Calculated properties

CdSn2ZnO4 (space group P4mm), 2 GPa by r2SCAN+rVV10 => calculated VBM–CBM gap 1.16 eV
RuO4 (space group C2/c), -0.8% strain applied along the [001] axis by r2SCAN+D3(BJ) => calculated VBM–CBM gap 2.56 eV
BaSnO2S (space group P4/mmm) by PBE => calculated VBM–CBM gap 0.00 eV
AlGaSb2 (space group P-4m2) by HSE06@PBE => calculated VBM–CBM gap 0.87 eV
Te3MoO12 (space group R-3), -0.5% (0001) biaxial strain by optB88-vdW => calculated VBM–CBM gap 1.19 eV
Cu6SbAsSe8 (space group Amm2), +1.5% biaxial (001) strain at constant perpendicular cell length by r²SCAN => calculated VBM–CBM gap 0.00 eV
Ni3SO6 (space group R3), +1.5% biaxial (0001) strain at constant perpendicular cell length by HSE06 (remark: not the ground state) => calculated VBM–CBM gap 2.87 eV
As2SeTe2 (space group C2/m) by LDA => calculated VBM–CBM gap 0.00 eV [experiment: As2SeTe2 (amorphous): optical gap 0.83 eV (298 K, glass; edge at 15% transmission, 0.178 cm thick (absorption about 8 cm-1), optical transmission)]